DFT results

Calculations on the neutral point defect V_O (next to 2 Ti) in MoTi2Ba3O9 (P-3m1, no. 164) (supercell of 30 atoms) with DFT (PBEsol) yield a density of states within about 0.4 eV of the Fermi level of 0.348 states/eV per atom.